Calculated properties

tetragonal Ta2Nb2Ru (space group I4/mmm, No. 139), substitutional Ti impurity at the Ta site (TiTa), substituted fraction x = 1/10 by r2SCAN+SOC -> density of states N(E) averaged over approximately EF ± 0.4 eV 0.643 states/eV per atom
cubic V3Cr5 (space group Im-3m, No. 229), neutral Cr monovacancy (v_{Cr}) (next to 8 Cr), 32-atom supercell by GGA-PBEsol -> density of states N(E) averaged over approximately EF ± 0.4 eV 0.941 states/eV per atom
triclinic ScCu2Zn10 (space group P-1, No. 2), neutral B interstitial (B_{i}), 26-atom supercell by GGA-PBEsol -> density of states N(E) averaged over approximately EF ± 0.4 eV 0.252 states/eV per atom
cubic MoCr4Pt (space group F-43m, No. 216), substitutional Fe impurity at the Cr site (FeCr), substituted fraction x = 1/16 by GGA-PBEsol -> density of states N(E) averaged over approximately EF ± 0.4 eV 0.925 states/eV per atom
orthorhombic ordered Hf1.5Ti0.5NiSi2 (space group Amm2, No. 38) by r²SCAN -> density of states N(E) averaged over approximately EF ± 0.4 eV 0.405 states/eV per atom, shear modulus (VRH average) 104.4 GPa, polycrystalline Young's modulus (Hill) 259.8 GPa, energy relative to the composition-weighted average of Ti2NiSi2 and Hf2NiSi2 in their P4/mbm forms 0.781 meV atom⁻¹, Poisson's ratio (Voigt–Reuss–Hill average) 0.245, polycrystalline P-wave velocity 5.870 km s⁻¹
L10 VIr (space group P4/mmm, No. 123), substitutional Al impurity at the Ir site (Al_{Ir}), substituted fraction x = 1/16 by r²SCAN -> density of states N(E) averaged over approximately EF ± 0.4 eV 0.888 states/eV per atom
hexagonal Hf4AlC3 (space group P6_3/mmc, No. 194) by r²SCAN -> density of states N(E) averaged over approximately EF ± 0.4 eV 0.197 states/eV per atom
A15 Nb3Pt (space group Pm-3n, No. 223) by r2SCAN-L -> density of states N(E) averaged over approximately EF ± 0.4 eV 1.113 states/eV per atom
cubic Laves phase TiCo2, substitutional Al impurity at the Ti site (AlTi), substituted fraction x = 1/8 by HSE -> density of states N(E) averaged over approximately EF ± 0.4 eV 0.819 states/eV per atom
trigonal Pt2In3 (space group P-3m1, No. 164), substitutional Pb impurity at the In site (PbIn) (6-fold site), substituted fraction x = 1/18 by r²SCAN -> density of states N(E) averaged over approximately EF ± 0.4 eV 0.254 states/eV per atom
tetragonal Ta6AuSb (space group P-4m2, No. 115) by GGA-PBEsol -> density of states N(E) averaged over approximately EF ± 0.4 eV 0.926 states/eV per atom
Au4Cu (space group C2/m) by AM05 -> density of states N(E) averaged over approximately EF ± 0.4 eV 0.295 states/eV per atom
monoclinic HfSbTe (space group C2/m, No. 12), neutral Hf monovacancy (VHf), 30-atom supercell by MS1 -> density of states N(E) averaged over approximately EF ± 0.4 eV 0.336 states/eV per atom
Ca2Pd3Si (space group R-3m) by HSE -> density of states N(E) averaged over approximately EF ± 0.4 eV 0.241 states/eV per atom
monoclinic Co3Ni2ZnSi9 (space group C2, No. 5), middle one of the dopant pairs by GGA-PBEsol -> density of states N(E) averaged over approximately EF ± 0.4 eV 0.339 states/eV per atom
trigonal TaMoSe2Te2 (space group P3m1, No. 156), neutral Mo monovacancy (VMo) (next to 3 Se and 3 Te), 36-atom supercell by r2SCAN+rVV10 -> density of states N(E) averaged over approximately EF ± 0.4 eV 0.505 states/eV per atom, degree of spin polarisation around EF -6.08 %
tetragonal Pt8Te (space group I4/mmm, No. 139), neutral Pt monovacancy (VPt) (next to 11 Pt and 1 Te), 27-atom supercell by HSE -> density of states N(E) averaged over approximately EF ± 0.4 eV 0.675 states/eV per atom
trigonal NbMo2RuN4 (space group P3m1, No. 156) by revTPSS -> density of states N(E) averaged over approximately EF ± 0.4 eV 0.469 states/eV per atom
Nb5Ga2Sb (space group I4/mcm), neutral Nb interstitial, 32-atom cell by SOGGA -> density of states N(E) averaged over approximately EF ± 0.4 eV 0.496 states/eV per atom
hexagonal dihafnium sulfide (space group P6_3/mmc, No. 194), substitutional Mo impurity at the Hf site (MoHf), substituted fraction x = 1/16 by GGA-PBEsol -> density of states N(E) averaged over approximately EF ± 0.4 eV 0.572 states/eV per atom
P-Ti3AlC, substitutional Nb impurity at the Al site (NbAl), Nb doping level: 25% by HSE -> density of states N(E) averaged over approximately EF ± 0.4 eV 0.421 states/eV per atom
hexagonal Mg7In (space group P-6m2, No. 187) by DFT-LDA -> density of states N(E) averaged over approximately EF ± 0.4 eV 0.375 states/eV per atom
tetragonal Sc12FeAl3 (space group P4/mmm, No. 123), neutral Fe on the Sc site (FeSc) (site 2 of 5), 32-atom supercell by optB88-vdW -> density of states N(E) averaged over approximately EF ± 0.4 eV 1.361 states/eV per atom, degree of spin polarisation around EF -7.39 %, largest single-site spin moment (m_max) 2.562 μB
cubic MgIrAgIn (space group F-43m, No. 216) by r2SCAN+SOC -> density of states N(E) averaged over approximately EF ± 0.4 eV 0.393 states/eV per atom